DFT results

When Cu2AuGaSe2S2 (Fmm2) (1 + 1 superlattice) is calculated with DFT-r2SCAN, the mean bond length at the S site for 4-fold coordination is 2.314 angstrom. When Nb2Te2S (C2/m) is calculated with DFT-r2SCAN, the mean bond length at the S site for 4-fold coordination is 2.556 angstrom.